1. CH10AlFN2O6P2 in Cmcm, no. 63: r2SCAN+rVV10 average Bader charge of N -1.24 e, average Bader charge of H 0.43 e, average Bader charge of Al 2.62 e, average Bader charge of C -1.33 e, average Bader charge of P 3.68 e, average Bader charge of O -1.59 e
2. O7P2Ti in P2_1, no. 4: r2SCAN shifted to the HSE06 gap refractive index n (λ → ∞) 1.76, high-frequency dielectric constant ε∞ 3.09, refractive index n (λ = 589 nm) 1.80, birefringence in the long-wavelength limit 0.053, birefringence at a wavelength of 589 nm 0.059, V-number 26
3. Br4Cl2PaTl2 in C2/m, no. 12: r2SCAN+rVV10 shifted to the HSE06 gap RI at 589 nm (vibration direction 49° from a) 1.97, refractive index nb at 589 nm 1.98, n (λ = 589 nm, E at 11° to c) 2.01
4. GaSiY2 in Amm2, no. 38: r2SCAN principal EFG component Vzz at the Ga site -4.30 ×10²¹ V/m², gallium electric field gradient (EFG) asymmetry parameter 0.94, magnitude of e²qQ/h at the Ga site 17.8 MHz, position of the highest-frequency peak in the gallium NQR spectrum 10.1 MHz, principal EFG component Vzz at the Si site -1.85 ×10²¹ V/m², silicon electric field gradient (EFG) asymmetry parameter 0.48
5. Ag3Bi3S8Sn in R-3m, no. 166: r2SCAN shifted to the HSE06 gap refractive index n (λ → ∞) 3.42, high-frequency dielectric constant ε∞ 11.7, refractive index n (λ = 589 nm) 4.24, birefringence in the long-wavelength limit 0.280, birefringence at a wavelength of 589 nm 0.475, absorption threshold for vertical transitions at α = 1 μm⁻¹ 1.85 eV
6. BBeW2 in Amm2, no. 38: r2SCAN interband ε2 averaged over 800–2500 nm 31
7. ordered TiI1.5Br1.5 in P-62m, no. 189: r2SCAN+U+rVV10 shifted to the HSE06 gap refractive index n (λ → ∞) 2.19, high-frequency dielectric constant ε∞ 4.80, refractive index n (λ = 589 nm) 2.38, birefringence in the long-wavelength limit 0.135, birefringence at a wavelength of 589 nm 0.166, absorption threshold for vertical transitions at α = 1 μm⁻¹ 2.37 eV
8. InLa2OSr in P4/mmm, no. 123: r2SCAN+rVV10 closest La–O contact distance 2.54 Å, closest Sr–O contact distance 2.56 Å, closest Sr–In contact distance 3.59 Å
9. C26H38N4O8P2 in P-1, no. 2: r2SCAN with spin–orbit coupling magnitude of the valence-band spin splitting 0.00 meV, valence-band linear Rashba/Dresselhaus spin-splitting coefficient 0.00 eV Å, SOC-induced conduction-band spin splitting 0.00 meV, k-linear conduction-band spin-splitting coefficient 0.00 eV Å
10. Au2Ga5Mg12 in C2/m, no. 12: r2SCAN ωp 4.11 eV, square root of the mean-square Fermi velocity 6.35 ×10⁵ m/s, figure of merit ρ0λ 19.9 ×10⁻¹⁶ Ω m², minimum plasma frequency 3.39 eV, maximum plasma energy ħω_p 4.80 eV, resistivity × MFP along the best axis 15.0 ×10⁻¹⁶ Ω m²
11. NbO6Ra2Sc in Fm-3m, no. 225: r2SCAN principal EFG component Vzz at the Ra site 0.00 ×10²¹ V/m², principal EFG component Vzz at the Sc site 0.00 ×10²¹ V/m², principal EFG component Vzz at the Nb site 0.00 ×10²¹ V/m², principal EFG component Vzz at the O site 1.06 ×10²¹ V/m², oxygen electric field gradient (EFG) asymmetry parameter 0.00, magnitude of e²qQ/h at the O site 0.654 MHz
12. Cr8InTa3 in P3m1, no. 156: r2SCAN D(EF) 0.55 per eV per atom
13. Eu5O12Re2 in C2/m, no. 12: r2SCAN formation enthalpy -2.77 eV atom⁻¹
14. Br6CsTlW in P-31c, no. 163: r2SCAN+U+rVV10 mean atomic volume 39.3 Å3/atom
15. Al4HfZn in Cmmm, no. 65: r2SCAN nearest-neighbour Al–Al distance 2.82 Å, closest Hf–Zn contact distance 2.83 Å
16. AuRh2Sc3 in P4/mmm, no. 123: r2SCAN average Bader charge of Sc 1.60 e, average Bader charge of Rh -1.67 e, average Bader charge of Au -1.46 e